Simulation summary

We ran PBEsol on MgHgTe$_2$ (space group P3m1) and found that its formation energy is -0.47 eV atom⁻¹. We ran BLYP on RhPtZnGa (space group Pmmm) and found that its formation energy is -0.50 eV atom⁻¹. When CdInAsS (space group R3m) is calculated with rSCAN (remark: doubtful: it includes the strain energy of another functional's geometry), the formation energy is -0.58 eV atom⁻¹. When Hf$_2$TiSe$_5$S (space group Cm) is calculated with rVV10, the formation energy is -1.26 eV atom⁻¹. When HfLiZn (space group P-6m2) is calculated with LDA, the formation energy is -0.01 eV atom⁻¹. We ran PET-OMat-S (machine-learned potential) on Ti$_3$PtZn$_2$ (space group P$\bar{3}$m1) and found that its formation energy is -0.41 eV atom⁻¹. When In3GaP2Sb2 (space group Cm) is calculated with OFR2, the formation energy is -0.21 eV atom⁻¹. We ran r2SCAN+rVV10 on Ti$_2$Pt$_3$ (space group C2/m) and found that its formation energy is -0.97 eV atom⁻¹.